First-principles data

TiRuPdGa in I-4m2 by r²SCAN -> ΔE<sub>f</sub> -0.69 eV/atom